Calculated properties

compound & case & method & remark & infrared intensity (per cell, field normal to the surface) [km/mol] \\
\hline
low-cristobalite SiO2(101) (single-silanol coverage: 4.9 nm⁻²) & band of the bend of CH bonded to two C and Hf (the highest in wavenumber of 4 such; 2 modes per cell) at the reacting site after the step O-H* + Hf(MeCp)2Me(OMe) → O-Hf(MeCp)2Me* + MeOH, 1.6 nm² cell & PBEsol & not checked against measurements; the product may have lower forms & 4.1 \\